Simulation summary

compound & symmetry & method & remark & result \\
\hline
Hg7S5SeTe & R3m & PET-OMat-S (machine-learned potential) & - & second-order elastic constant C44 12.73 GPa; polycrystalline Poisson's ratio ν (Hill average) 0.351; polycrystalline longitudinal elastic wave velocity v_l 2.947 km s⁻¹; transverse elastic wave velocity in the polycrystal 1.411 km s⁻¹; Debye temperature (elastic) 154.0 K \\
trigonal CrVTiN3 & #156 & MACE-MPA-0 (machine-learned potential) & - & second-order elastic constant C44 141.7 GPa; polycrystalline Poisson's ratio ν (Hill average) 0.306; polycrystalline longitudinal elastic wave velocity v_l 8.019 km s⁻¹; transverse elastic wave velocity in the polycrystal 4.236 km s⁻¹; Debye temperature (elastic) 682.2 K \\
rhombohedral CuAgF6 & #148 & SevenNet-l3i5 (machine-learned potential) & - & second-order elastic constant C44 23.18 GPa; polycrystalline Poisson's ratio ν (Hill average) 0.216; polycrystalline longitudinal elastic wave velocity v_l 3.538 km s⁻¹; transverse elastic wave velocity in the polycrystal 2.130 km s⁻¹; Debye temperature (elastic) 282.8 K \\
NaRb2Ag3BiSb & R3m & DFT (PBEsol) & - & second-order elastic constant C44 2.67 GPa \\
PdPtAuZn & I4/mmm & PET-OMAD-S (machine-learned potential) & - & second-order elastic constant C44 77.17 GPa; polycrystalline Poisson's ratio ν (Hill average) 0.378; polycrystalline longitudinal elastic wave velocity v_l 3.951 km s⁻¹; transverse elastic wave velocity in the polycrystal 1.751 km s⁻¹; Debye temperature (elastic) 239.6 K \\
tetragonal VPtGeSi & #99 & PET-OMat-S (machine-learned potential) & - & second-order elastic constant C44 79.29 GPa; polycrystalline Poisson's ratio ν (Hill average) 0.376; polycrystalline longitudinal elastic wave velocity v_l 4.628 km s⁻¹; transverse elastic wave velocity in the polycrystal 2.066 km s⁻¹; Debye temperature (elastic) 283.0 K \\
rhombohedral Zn2CdMgS4 & #160 & PET-OMAD-S (machine-learned potential) & - & second-order elastic constant C44 19.76 GPa; polycrystalline Poisson's ratio ν (Hill average) 0.342; polycrystalline longitudinal elastic wave velocity v_l 4.997 km s⁻¹; transverse elastic wave velocity in the polycrystal 2.450 km s⁻¹; Debye temperature (elastic) 295.2 K \\
rhombohedral Co2La2Si & #166 & MACE-MPA-0 (machine-learned potential) & doubtful: the cell is unstable against strain in DFT & second-order elastic constant C44 10.67 GPa; polycrystalline Poisson's ratio ν (Hill average) 0.312; polycrystalline longitudinal elastic wave velocity v_l 3.698 km s⁻¹; transverse elastic wave velocity in the polycrystal 1.933 km s⁻¹; Debye temperature (elastic) 227.2 K \\
CaIn2As & P4/mmm & PET-MAD-S 1.6 (machine-learned potential) & - & second-order elastic constant C44 11.51 GPa; polycrystalline Poisson's ratio ν (Hill average) 0.338; polycrystalline longitudinal elastic wave velocity v_l 3.243 km s⁻¹; transverse elastic wave velocity in the polycrystal 1.606 km s⁻¹; Debye temperature (elastic) 184.8 K \\
tetragonal HgLiFrTe2 & #119 & PET-MAD-S 1.6 (machine-learned potential) & - & second-order elastic constant C44 12.36 GPa; polycrystalline Poisson's ratio ν (Hill average) 0.258; polycrystalline longitudinal elastic wave velocity v_l 2.424 km s⁻¹; transverse elastic wave velocity in the polycrystal 1.385 km s⁻¹; Debye temperature (elastic) 139.7 K \\
CoCu8 & I4/mmm & PET-OMat-S (machine-learned potential) & - & second-order elastic constant C44 82.35 GPa; polycrystalline Poisson's ratio ν (Hill average) 0.339; polycrystalline longitudinal elastic wave velocity v_l 4.927 km s⁻¹; transverse elastic wave velocity in the polycrystal 2.430 km s⁻¹; Debye temperature (elastic) 357.9 K \\
tetragonal Ag5Mg4Sr & #123 & DFT (PBEsol) & - & second-order elastic constant C44 29.90 GPa; polycrystalline Poisson's ratio ν (Hill average) 0.325; polycrystalline longitudinal elastic wave velocity v_l 3.838 km s⁻¹; transverse elastic wave velocity in the polycrystal 1.954 km s⁻¹; Debye temperature (elastic) 241.7 K \\
tetragonal Os4CuV5 & #123 & PET-OMat-S (machine-learned potential) & - & second-order elastic constant C44 124.6 GPa; polycrystalline Poisson's ratio ν (Hill average) 0.329; polycrystalline longitudinal elastic wave velocity v_l 5.276 km s⁻¹; transverse elastic wave velocity in the polycrystal 2.666 km s⁻¹; Debye temperature (elastic) 372.6 K \\
VW7 & P4/mmm & PET-OMat-S (machine-learned potential) & - & second-order elastic constant C44 116.7 GPa; polycrystalline Poisson's ratio ν (Hill average) 0.305; polycrystalline longitudinal elastic wave velocity v_l 5.062 km s⁻¹; transverse elastic wave velocity in the polycrystal 2.681 km s⁻¹; Debye temperature (elastic) 355.3 K \\
rhombohedral ZrTeHI & #160 & PET-OMat-S+D3(BJ) (machine-learned potential) & - & second-order elastic constant C44 15.38 GPa; polycrystalline Poisson's ratio ν (Hill average) 0.241 \\
tetragonal Rb2TeO2F4 & #87 & SevenNet-0 (machine-learned potential) & - & second-order elastic constant C44 6.55 GPa; polycrystalline Poisson's ratio ν (Hill average) 0.264; polycrystalline longitudinal elastic wave velocity v_l 2.297 km s⁻¹; transverse elastic wave velocity in the polycrystal 1.300 km s⁻¹; Debye temperature (elastic) 156.1 K \\
orthorhombic nickel selenide & #63 & MACE-MPA-0 (machine-learned potential) & - & second-order elastic constant C44 21.05 GPa; polycrystalline Poisson's ratio ν (Hill average) 0.408; polycrystalline longitudinal elastic wave velocity v_l 4.402 km s⁻¹; transverse elastic wave velocity in the polycrystal 1.734 km s⁻¹; Debye temperature (elastic) 234.2 K \\
trigonal Be4Hg2S3Se3 & #156 & MACE-MPA-0+D3(BJ) (machine-learned potential) & - & second-order elastic constant C44 29.30 GPa; polycrystalline Poisson's ratio ν (Hill average) 0.312; polycrystalline longitudinal elastic wave velocity v_l 4.707 km s⁻¹; transverse elastic wave velocity in the polycrystal 2.461 km s⁻¹; Debye temperature (elastic) 307.1 K \\
trigonal Zn2TlCsP2 & #164 & DFT-LDA & - & second-order elastic constant C44 20.69 GPa; polycrystalline Poisson's ratio ν (Hill average) 0.258; polycrystalline longitudinal elastic wave velocity v_l 3.763 km s⁻¹; transverse elastic wave velocity in the polycrystal 2.150 km s⁻¹; Debye temperature (elastic) 247.0 K \\
NbCu2Al & Fm-3m & SOGGA & - & second-order elastic constant C44 80.49 GPa; polycrystalline Poisson's ratio ν (Hill average) 0.376; polycrystalline longitudinal elastic wave velocity v_l 5.556 km s⁻¹; transverse elastic wave velocity in the polycrystal 2.474 km s⁻¹; Debye temperature (elastic) 347.4 K \\
Pb3Nb2TiO9 & P-3m1 & MACE-MPA-0 (machine-learned potential) & - & second-order elastic constant C44 59.53 GPa; polycrystalline Poisson's ratio ν (Hill average) 0.351; polycrystalline longitudinal elastic wave velocity v_l 5.378 km s⁻¹; transverse elastic wave velocity in the polycrystal 2.576 km s⁻¹; Debye temperature (elastic) 361.9 K \\
hexagonal Cu2Fe3Ho & #191 & MACE-MPA-0 (machine-learned potential) & - & second-order elastic constant C44 53.30 GPa; polycrystalline Poisson's ratio ν (Hill average) 0.285; polycrystalline longitudinal elastic wave velocity v_l 4.551 km s⁻¹; transverse elastic wave velocity in the polycrystal 2.496 km s⁻¹; Debye temperature (elastic) 337.3 K \\
MnAl2GeO6 & R3 & DFT (PBEsol) & - & second-order elastic constant C44 88.54 GPa; maximum site-projected spin moment 4.127 Bohr magnetons; polycrystalline Poisson's ratio ν (Hill average) 0.289; polycrystalline longitudinal elastic wave velocity v_l 8.423 km s⁻¹; transverse elastic wave velocity in the polycrystal 4.588 km s⁻¹; Debye temperature (elastic) 723.0 K \\
Mg2NiCu3 & R-3m & EAM (force field) & - & second-order elastic constant C44 36.20 GPa; polycrystalline Poisson's ratio ν (Hill average) 0.346; polycrystalline longitudinal elastic wave velocity v_l 5.487 km s⁻¹; transverse elastic wave velocity in the polycrystal 2.664 km s⁻¹; Debye temperature (elastic) 360.5 K \\